DFT results

formula & symmetry & method & computed band gap [eV] \\
\hline
Ga3AgSn & R3m & DFT (PBEsol) & 0.0 \\